Simulation summary

When Os on Ga's site in wurtzite GaN in P63mc (charge +2, spin 1/2, about Cs symmetry, nucleus: Ga with 4 N at 1.91 to 2.05 Å, 3.21 Å from the atom with the most spin, mean of 2 alike) is calculated with DD-PBE0 on HSE06 geometries, the quadrupole coupling eQVzz/h of ⁶⁹Ga is 33.7 MHz and the net spin on the atom (in its Voronoi cell) is 0.012 electrons.